Computed values

Within PBEsol + Boltzmann transport with a constant mean free path, fluorite-type LuH₂ [Fm3̄m] (r2SCAN structure) (remark: not checked against measurements) is found to have an orbital contribution to the transverse MR ratio (3-axis avg., B·λ = 100 T·nm) of 0.056 %, an orbital contribution to the transverse MR ratio (3-axis avg., B·λ = 1000 T·nm) of 4.8 %, a longitudinal orbital MR ratio [ρ(B) − ρ(0)]/ρ(0) at Bℓ = 100 T nm, three-axis mean of 0.060 % and a longitudinal orbital MR ratio [ρ(B) − ρ(0)]/ρ(0) at Bℓ = 1000 T nm, three-axis mean of 5.0 %.